First-principles data

formula	space group	system	theory	remark	result
Sn2GeSiO8	#2	-	WC	-	volume 10.5 Å^3/atom
MgGeAs2 (magnesium germanium arsenide)	#122	-	SevenNet-0 (machine-learned potential)	-	volume 25.5 Å^3/atom
MgI2O6	#143	two-dimensional crystal, thickness 1 layer	PBE+D3(BJ)	-	out-of-plane distance between the outermost atoms 3.154 angstrom; length of lattice vector a 5.781 angstrom
2H-barium manganite	#194	-	GGA-PBEsol	not the ground state	ΔH_f -2.35 eV/atom